Calculated properties

HSE06 hybrid DFT gives the Zn–Cl complex (Zn_Al–Cl_O) in α-alumina (space group R-3c, #167) (spin-1/2 center with charge +1 and roughly C1 symmetry) a spin population summed over all Al atoms of -0.02 electrons, a spin population summed over all Cl atoms of 0.01 electrons, a spin population summed over all O atoms of 1.01 electrons and a spin population summed over all Zn atoms of 0.00 electrons.